DFT results

Co2NiB [I-4] / PET-OMat-S (machine-learned potential) / bulk elastic modulus 234 GPa
Pt6Ni5Al [C2/m] / DFT-PBEsol / bulk elastic modulus 243 GPa
Sr3Pt [P6322] / hybrid DFT (HSE06) / bulk elastic modulus 20 GPa
Sc4C2F3 [P-3m1] / rVV10 / bulk elastic modulus 70 GPa
Hg6ZnCdTe8 [P1] / Stillinger-Weber (force field) / bulk elastic modulus 44 GPa
ScAu4 [I4/m] / DFT (r2SCAN) / bulk elastic modulus 144 GPa
Mn3Co2IrSi6 [C2/m] / DFT-PBEsol / bulk elastic modulus 247 GPa
Ag2Ge4As5P [P1] / SevenNet-0 (machine-learned potential) / bulk elastic modulus 48 GPa
ZrAuGa [F-43m] / N12 / bulk elastic modulus 125 GPa
MoW2Pt6Cu3 [Cmmm] / DFT-PBEsol / bulk elastic modulus 256 GPa
Sr3Ca3Ga4P8 [C2] / MACE-MPA-0+D3(BJ) (machine-learned potential) / bulk elastic modulus 58 GPa
AgAu3Hg4Se2S2 [P1] / PET-MAD-S 1.6 (machine-learned potential) (remark: doubtful: it relaxed to a cell whose proportions differ from the given one's by over 8%) / bulk elastic modulus 27 GPa
CsMgAgS2 [Cmme] / MACE-MPA-0+D3(BJ) (machine-learned potential) / bulk elastic modulus 20 GPa
Co6PdNi [P3m1] / SevenNet-0 (machine-learned potential) / bulk elastic modulus 200 GPa
Rh3Cu [R-3m] / DFT-PBEsol / bulk elastic modulus 257 GPa
SrPd2ZnAl [I-4m2] / DFT-PBEsol / bulk elastic modulus 81 GPa